formula & symmetry & case & method & remark & result \\
\hline
a single Mn adatom on Pt(111) & - & - & transition-state theory on PBEsol with r2SCAN+rVV10's prefactor & the same calculation in r2SCAN+rVV10 missed its lab check on barriers; only a scale, as the barrier is under 3 kT & surface-diffusion hop rate per path, lowest-barrier direction, 400 °C 1.7e+11 s⁻¹ \\
bare W(110) slab & - & Si atom (bonded to H, and to 3 W of the surface) of intact adsorbed SiH4, adsorption density 0.88 nm⁻² & r2SCAN ΔSCF on r2SCAN+rVV10 geometries & not checked against measurements; partly dissociated, with a bond stretched by over 18%; at best metastable, as a reacted form is lower & shift in Si 2p3/2 core ionisation energy (binding energy plus adsorbate-free surface work function) relative to silicon attached to 4 H in SiH$_{4}$ gas -2.00 eV; Si 2p3/2 binding-energy shift excluding final-state relaxation, with the pre-adsorption surface work function added (reference: Si bonded to 4 H in gas-phase SiH$_{4}$) 1.59 eV; final-state (FS) term of the Si 2p3/2 CLS (ref. Si bound to 4 H in SiH$_{4}$ gas, adsorbate-free surface WF added) -3.59 eV \\
α-cristobalite SiO$_{2}$(101) surface with 4.9 single silanol groups per nm² & - & band of the antisymmetric Mo-Cl stretch of Cl bonded to Mo (the lower in wavenumber of 2 such; one mode per cell) at the reacting site before the step O-MoCl4* + AlMe3 → O-MoMeCl3* + AlMe2Cl (earlier: MoCl5 binds at O-H and loses Cl as HCl), cell area 1.6 nm² & r2SCAN+rVV10 & - & average bond length for the stretching mode 2.293 Å; k$_{∥}$ (Cartesian, interatomic, along the bond) 11.0 eV/Å² \\
amorphous mixed oxide of indium, gallium and zinc in the atomic proportions 2:1:2 & - & O atom (bonded to 3 In and 1 Zn; 3.79 Å from the defect) at an O vacancy holding one H (charge +1; as H on metal; the missing O was bonded to 1 In and 3 Zn; nearest metals Zn at 1.9 Å, Zn at 2.3 Å, Zn at 2.5 Å, In at 2.8 Å and Zn at 3.8 Å) & HSE06 on r2SCAN geometries & such values missed their lab check; a learned potential made the glass & ¹⁷O quadrupolar coupling constant C_Q -2.52 MHz \\
*HCHO → *HCO + *H on Rh(111) predosed with chlorine to 6.0 atoms nm⁻² & - & surface cell area 1.01 nm² & optB88-vdW//rev-vdW-DF2 & not checked against measurements & ΔE$_{rxn}$ (species adsorbed separately) -0.37 eV \\
titanium aluminide (TiAl) & P4/mmm & CuAu-type (L1_0), uniaxial strain along the (001) plane normal, no lateral relaxation & r2SCAN & run without spin, though a magnetic state lies lower at the highest stress; past the first instability in r2SCAN & d$_{min}$(Al–Al) at peak stress (neighbor pairs of the unstrained lattice) 2.81 Å; longest Al–Al bond length at peak stress (bonds as defined in the unstrained crystal) 2.81 Å \\
iridium oxide (IrO$_{2}$) & P4$_{2}$/mnm & Cl interstitial ($\mathrm{Cl_{i}}$), Cl kicks out one O and occupies its site, Cl$_{2}$ partial pressure of 1 bar, neglecting compound formation & r2SCAN & not checked against measurements & base-10 logarithm of the solid solubility of chlorine at 100 °C in atoms per matrix atom -87.9; base-10 logarithm of the solid solubility of chlorine at 400 °C in atoms per matrix atom -50.6; base-10 logarithm of the solid solubility of chlorine at 800 °C in atoms per matrix atom -33.2 \\
ordered AlSb$_{0.5}$As$_{0.5}$ & P-4m2 & Zr incorporated on the Al sublattice ($\mathrm{Zr_{Al}}$), chemically ordered alloy, elemental reservoirs (Δμ$_{i}$ = 0 for all species) & HSE06 & a hybrid suits this metal reservoir poorly; not checked against measurements & formation energy ΔE$_{f}$ with the Fermi level at the center of the bandgap 0.83 eV; defect charge state q (E$_{F}$ at midgap) 1 e; E$_{form}$ at the VBM (q = +1) 0.16 eV; E$_{form}$ at the VBM (q = 0) 1.09 eV \\
a-In$_{2}$O$_{3}$ & - & O atom (bonded to 3 In; 1.52 Å from the defect) at interstitial H (charge +1; as a hydroxyl; nearest metals In at 2.6 Å, In at 2.7 Å, In at 2.7 Å, In at 2.9 Å and In at 2.9 Å) & r2SCAN & such values missed their lab check; a learned potential made the glass & ¹⁷O quadrupolar coupling constant C_Q 3.15 MHz; quadrupolar asymmetry 0.38 \\
amorphous Si$_{3}$N$_{4}$ slab with 4.3 F/nm² and 4.3 NH/nm² on its surface & - & C atom (bonded to 3 H and C) of intact adsorbed EtOH, adsorption density 0.86 nm⁻² & r2SCAN+rVV10 & one small patch, and a learned potential made the glass; the surface is metastable, as it has a lower form & d(C–H) 1.09 Å; C–C bond length 1.51 Å; height above the topmost non-hydrogen atom of the adsorbate-free surface 1.5 Å \\
O vacancy with added F near the interface of monoclinic HfO$_{2}$(001) on amorphous SiO$_{2}$ & - & d$_{int}$ = 2.0 Å (in a-SiO$_{2}$, from interface #1) & r2SCAN & one site in one model; a nearby site is lower; a lower state of another sort isn't counted; not checked against measurements & binding energy (positive if bound) relative to interstitial F 4.7 Å into the amorphous SiO2 (Fermi level at the CBM of monoclinic HfO2) 1.95 eV \\
gaseous c-Si5H10 & - & name: cyclopentasilane & binary-encounter-Bethe (BEB) theory on G0W0 levels//ωB97X-D3(BJ) & this method missed its lab check & maximum total electron-impact ionization cross section 22.5 Å² \\
polar orthorhombic (Pca21) Hf$_{0.5}$Zr$_{0.5}$O$_{2}$ with Pr on 12.5% of the cation sites and compensating vacancies on 3.12% of the O sites & - & no applied stress, one SQS realization with cell contents Hf$_{14}$Zr$_{14}$Pr$_{4}$O$_{62}$ & r2SCAN & not checked against measurements & average high-frequency dielectric constant ε$_{∞}$ 4.75 \\
ZrAl3 & I4/mmm & D023 structure, in tension along [110], other stresses relaxed & r2SCAN & - & frequency of the softest non-translational phonon mode in a small supercell under 15% tensile strain (negative values denote imaginary modes) 0.92 THz \\
W substituting for Ru at the coincidence interface of RuAl(110) with Ti-terminated TiN(111) & - & substituting on the most compressed Ru site, one solute atom per 1.64 nm², matched at 13:21 surface cells, rotated by 11.3°, TiN strained by 1.7% and -1.2% & r2SCAN & not checked against measurements; an idealized interface, with no sites tried inside the TiN & segregation energy relative to a substitutional site in bulk RuAl (negative = favorable segregation) 0.21 eV \\
polar o-phase (Pca21) ZrO$_{2}$ (001) film with 6 layers of metal ions and vacuum on both sides & - & polar axis [001], 1 HF added to each side of the 27 Å² surface cell, positive and negative refer to the as-cut polarization & r2SCAN+rVV10 & not checked against measurements; the film left that phase as it relaxed, and what it became depends on the search; rough, as the bare film leaves this phase & average adsorption energy E$_{ads}$ per HF molecule, referenced to the clean slab (negative if favourable) -2.470 eV \\
aluminum nitride (AlN) & - & Li–H defect pair ($\mathrm{Li_{Al}}$–$\mathrm{H_{i}}$), charge -1, atom: N with 1 H at 1.02 Å and 3 Al at 1.89 Å, 1.0 Å from the defect & r2SCAN ΔSCF & such values missed their lab check & ΔE$_{B}$(N 1s) relative to the perfect crystal 0.64 eV; initial-state contribution to the N 1s core-level shift relative to the perfect crystal 0.25 eV; ΔE$_{B}$(N 1s) due to final-state effects (vs. the pristine host) 0.39 eV \\
second saddle point on the aqueous OH⁻ cleavage path of the Si-Si bond of Si(SiH$_{3}$)(OH)$_{2}$-SiH$_{3}$ (cluster model of silicon) & - & 1 further explicit water, etchant at 1 mol/L, associative path; at this point: Si-Si breaks & ωB97M-V/SMD//B3LYP-D4 & - & Si–Si(leaving group) Wiberg bond index 0.38; q$_{IAO}$(central Si) 1.40 e; IAO atomic charge on the departing Si atom -0.13 e \\
otherwise hydrogen-covered silicon (110) face & - & band of the bend of SiH bonded to Ge and two Si (2 modes per cell) at the reacting site after the step GeH4(g) → GeH3* + H* (at two bonded surface atoms (bare Ge and bare Ge)), cell area 1.3 nm² & PBEsol & not checked against measurements; the product may have lower forms & infrared band strength per cell for out-of-plane polarisation 1.1 km/mol \\
amorphous In-Zn oxide (In:Zn = 1:2) & - & Zn atom (bonded to 4 O at 1.94 to 2.05 Å) (the lower in coupling of 2 such), defect-free, quenched sample 5 & HSE06 on r2SCAN geometries & such values missed their lab check; a learned potential made the glass & ⁶⁷Zn quadrupole coupling constant (C_Q) -21.0 MHz \\
N replacing O near the interface of an amorphous Al$_{2}$O$_{3}$ layer on amorphous InGaZnO$_{4}$ & - & site with 2 Ga, 1 In and 1 Zn neighbors in amorphous InGaZnO$_{4}$, 6.6 Å away from interface 2 & TASK & one site in one model; a metastable level in HSE06; the glass itself may hold the carrier; includes a wider rearrangement of the stack; not converged with the cell's size; its depth differs with its charge; the same calculation in HSE06 missed its lab check & ε(+1/0) − E$_{VBM}$, a-InGaZnO$_{4}$ 0.38 eV \\
germanium (Ge) & - & S–H defect pair ($\mathrm{S_{Ge}}$–$\mathrm{H_{i}}$), at the measured lattice, charge +1, C3v symmetry, local vibrational mode: the 2nd highest of 3, a bend or wag of H across its bond to Ge, 2-fold degenerate & HSE06 & the cell may be too small & harmonic mode frequency ω (64-site supercell, Brillouin zone sampled at one point) 555 cm^-1 \\
cubic yttrium oxide & Ia-3 & Al–N defect pair ($\mathrm{Al_{Y}}$–$\mathrm{N_{O}}$), charge 0, spin 1/2, on the Y site with 6 O at a mean 2.28 Å, about C1 symmetry, nucleus: N with 1 Al at 1.95 Å and 3 Y at 2.46 to 2.56 Å, part of the defect and with the most spin & HSE06 & - & p-projected spin magnetization within the atom's PAW sphere 0.528 electrons \\
the gas-phase ligand exchange TiH2Cl2 + SiH4 → TiH3Cl + SiH3Cl & - & - & ωB97X-D3(BJ) & - & distance between the Ti and Cl atoms of the reacting bond in the first reactant 2.16 Å; Mayer bond order of the first reactant's reacting titanium–chlorine bond 1.14; first reactant's Hirshfeld charge on titanium 0.48 e; Si–H bond length (reacting bond, second reactant) 1.48 Å; MBO of the reacting Si–H bond in reactant 2 0.96; silicon partial charge in reactant 2 (Hirshfeld scheme) 0.29 e \\
amorphous InGaO_x (In/Ga = 3/1) & - & O atom (bonded to 4 In; 3.04 Å from the defect) at an O vacancy with one H 3.6 Å away (charge -1; as H on metal; the missing O was bonded to 3 In and 1 Ga; the metals nearest to the vacant site are Ga at 1.3 Å, In at 1.7 Å, In at 2.6 Å, In at 2.6 Å and In at 3.7 Å) & r2SCAN & not checked against measurements; a learned potential made the glass; metals trap two of the electrons, and in HSE06 such forms are almost never as stable as charge +1; without the cell's charged background, about 0.2 eV higher per unit of positive charge; with the core hole its sign may differ & O 1s binding energy shift without final-state effects, relative to the O average in the defect-free film -0.32 eV; initial-state ΔBE(O 1s) vs. the same atom without the defect -0.01 eV \\
amorphous In-Ga-Zn oxide (In:Ga:Zn = 1:3:6) & - & O atom (bonded to 2 Ga and 1 Zn; 2.91 Å from the defect) at interstitial H (charge +1; as a hydroxyl; nearest metals Zn at 2.3 Å, Zn at 2.4 Å, Ga at 2.5 Å, Zn at 2.6 Å and Ga at 2.7 Å) & r2SCAN & such values missed their lab check; a learned potential made the glass & ¹⁷O quadrupolar coupling constant C_Q 4.81 MHz; quadrupolar asymmetry 0.46 \\
hydroxylated α-Al2O3(0001), with 15.3 bridging OH per nm² & - & band of the bend of OH bonded to two Al (the higher in wavenumber of 2 such; 5 modes per cell) at the reacting site before the step O-H* + Ru(EtCp)2 → O-Ru(EtCp)* + EtCpH, 1.4 nm² cell & rev-vdW-DF2 & such values missed their lab check in r2SCAN+rVV10 & intensity-weighted ⟨ν̃_harm⟩ 917 cm^-1 \\
hexagonal lanthanum oxide & P-3m1 & Zr–vacancy defect pair ($\mathrm{Zr_{La}}$–$\mathrm{V_{La}}$), lowest formation energy configuration for each q & DD-r2SCAN & not checked against measurements & ΔV$_{rel}$ (q = -3, E$_{F}$ = E$_{V}$) 3.9 Å^3; trace of the relaxation volume tensor for q = -3, E$_{F}$ at the CBM 2.5 Å^3 \\
Ge dangling bond with two Ge and one O back bonds near the Ge(001)/SiO$_{2}$ interface & - & 0.6 Å into the Ge from interface 1, total charge 0, reaction: Ge• + HCl → Ge-Cl + H & RPBE & one path at one site in one model; a route with other bond changes is lower; the released atom ends up bonded, not free; an end point may not be fully relaxed; may include a change elsewhere in the stack; more than one step, with one saddle converged; not checked against measurements & reverse activation energy 0.50 eV \\
ordered Ga$_{0.875}$Al$_{0.125}$As & F-43m & Pb incorporated on the Al sublattice ($\mathrm{Pb_{Al}}$), chemically ordered alloy, elemental reservoirs (Δμ$_{i}$ = 0 for all species) & r2SCAN with HSE06 band edges & not checked against measurements & formation energy ΔE$_{f}$ with the Fermi level at the center of the bandgap 2.00 eV; defect charge state q (E$_{F}$ at midgap) 1 e \\
(01-12) facet of InF$_{3}$ & - & ligand transfer F* + SiBr4 → Br* + SiFBr3, which hands Br to a top In atom (originally bonded to 6 F), 1.17 nm² surface cell & rev-vdW-DF2//r2SCAN+rVV10 & not checked against measurements & energy of the most strongly bound state found relative to the separated reactants -1.39 eV; reaction energy from the most stable bound state found to the separated products 0.38 eV \\
outward F diffusion at NiAl(100) (Al-terminated) & - & adsorbed fluorine at 10.6 atoms per nm² (7 per cell), only the most loosely bound atom below the surface, moving from its most favorable site between 2.15 and 4.3 Å deep to the most favorable one at most 2.15 Å deep & BEEF-vdW on rescaled rev-vdW-DF2 geometries & not checked against measurements; run without spin, though it may be magnetic; not the effective barrier, as the route passes a lower minimum that would trap the atom & transition-state energy relative to the initial state, excluding zero-point energy 0.35 eV \\